First-principles data

TlF (Cmcm)
functional: hybrid DFT (HSE06)
calculated band gap: 2.88 eV

MgHfBi (P4/nmm)
functional: r2SCAN, from the Fermi surface
directionally averaged Drude plasma energy: 3.66 eV

MgSc<sub>3</sub>Hf<sub>4</sub>N<sub>8</sub> (R-3m)
functional: DFT (r2SCAN)
minimum plasma energy over polarizations: 5.76 eV
fraction of incident solar radiation absorbed by a flat surface: 36 %
−ε<sub>1</sub>/ε<sub>2</sub> at 633 nm: 2.62
reflectance R at λ = 633 nm: 72 %
absolute reflectance anisotropy between polarizations at 633 nm: 7 points
intermediate principal plasma energy normalized to the largest: 1

La2MgO4 (P42/ncm)
functional: hybrid DFT (HSE06)
calculated smallest direct band-gap energy E<sub>g</sub>,dir: 4.63 eV

neodymium hexaboride (NdB<sub>6</sub>) (Pm-3m)
functional: DFT (r2SCAN)
remark: 4f moments left out
net magnetic moment μ: 0.00 μB/atom

RbBiOSe (P4/nmm)
functional: hybrid DFT (HSE06)
volume: 30.1 Å³/atom

1T-calcium diiodide
functional: DFT (r2SCAN)
ΔH<sub>f</sub>: -1.87 eV per atom
observed: formation enthalpy = -537 kJ/mol (298 K)

LaNiF7 (P312)
functional: r2SCAN+U
net magnetic moment μ: 0.00 μB/atom

NaSb(PO4)2 (C2/m)
functional: hybrid DFT (HSE06)
calculated smallest direct band-gap energy E<sub>g</sub>,dir: 4.73 eV

ScRu<sub>2</sub>Si<sub>2</sub> (Pbcm)
functional: DFT-PBEsol
ΔH<sub>f</sub>: -0.86 eV per atom

LiZrSiAs (P4/nmm)
functional: DFT (r2SCAN)
ρ(300 K) for 8 nm × 8 nm wire from r2SCAN: 40.4 μΩ cm

LaBiMn<sub>2</sub>O<sub>6</sub> (R3)
functional: DFT (r2SCAN)
density of states at the Fermi level: 0.058 per eV per atom